Simulation summary

TbCo9Si4 in I4/mcm by r²SCAN → states at the Fermi level per eV per atom of its element (Tb 5d) 0.36, states at the Fermi level per eV per atom of its element (Co 3d) 0.33, states at the Fermi level per eV per atom of its element (Si 3p) 0.21
nickel tin arsenide Ni5SnAs2 in Immm by r²SCAN → states at Fermi level with spin-orbit coupling 0.64 per eV per atom
CaYAu3 in Cmcm by r²SCAN → electrons per atom (filled shells, Y 4d) 2.0, band centre from the Fermi level (filled shells, Y 4d) -2.83 eV, electrons per atom (filled shells, Au 5d) 9.7, band centre from the Fermi level (filled shells, Au 5d) -4.77 eV
Br2 La4 P1 Si1 in P2/m by r²SCAN+rVV10 → field gradient Vzz (Si) 0.97 ×10²¹ V/m², field gradient's asymmetry (Si) 0.07, field gradient Vzz (P) 1.32 ×10²¹ V/m², field gradient's asymmetry (P) 0.24
Sr3In4Sn4 in Immm by r²SCAN → mean Bader basin volume (Sr) 22.2 Å³, mean Bader basin volume (In) 29.7 Å³, mean Bader basin volume (Sn) 38.7 Å³
intermetallic ThNi2Al3 in P6/mmm by r²SCAN → mean Bader basin volume (Th) 22.4 Å³, mean Bader basin volume (Ni) 20.0 Å³, mean Bader basin volume (Al) 12.0 Å³
C2 O6 Rb1 Sm1 in C2/c by r²SCAN → field gradient Vzz (Rb) 2.16 ×10²¹ V/m², field gradient's asymmetry (Rb) 0.58, quadrupole coupling size (Rb) 6.98 MHz, highest NQR line (Rb) 3.68 MHz, field gradient Vzz (C) 2.89 ×10²¹ V/m², field gradient's asymmetry (C) 0.23
LaZr5 in P-6m2 by r²SCAN → volume 25.1 Å³ per atom
Ni3Ir7 in C2/m by r²SCAN → nearest neighbours (Ir–Ir) 2.63 Å, nearest neighbours (Ni–Ir) 2.63 Å
strontium hafnium phosphide SrHfP2 in R3m by r²SCAN → nearest neighbours (Hf–P) 2.66 Å, nearest neighbours (Sr–P) 3.01 Å
potassium platinum sulfide K3Pt2S4 in Cmcm by r²SCAN+rVV10 → resistivity times mean free path along worst axis 667 ×10⁻¹⁶ Ω m², spin polarisation of current -94 %
Ge1 La6 P2 S3 in C2/m by r²SCAN+rVV10 → unscreened plasma energy of free electrons 3.61 eV, least unscreened plasma energy over polarisations 3.54 eV, lowest plasmon 11.69 eV, sunlight absorbed by an opaque piece 66 %, daylight through a 10 nm film 62 %, width of hyperbolic range 0.00 eV